Calculated properties

At the r2SCAN meta-GGA level, Y8C3O2 (space group C2/m) shows an electron population outside the atomic regions per formula unit of 1.83.
According to r2SCAN+rVV10, monoclinic Y2OBr3 (space group C2/m) has a distance between the nearest yttrium and oxygen atoms of 2.22 angstrom and a distance between the nearest yttrium and bromine atoms of 2.89 angstrom.
According to r2SCAN meta-GGA, tetragonal Y2AuAl2 (space group P4/mbm) has an Y 4d PDOS per atom integrated over occupied states of 2.1, a centre of gravity of the occupied Y 4d states with respect to the Fermi energy of -1.53 eV, an Au 5d PDOS per atom integrated over occupied states of 9.5, a centre of gravity of the occupied Au 5d states with respect to the Fermi energy of -4.85 eV, an Al 3p PDOS per atom integrated over occupied states of 2.4 and a centre of gravity of the occupied Al 3p states with respect to the Fermi energy of -2.19 eV.
According to r2SCAN meta-GGA, rhombohedral Pd6Al (space group R-3m) has a colour parameter L* of 83, an a* coordinate in CIELAB color space of 0.00, a color parameter b* of 5 and a chroma C* of 5.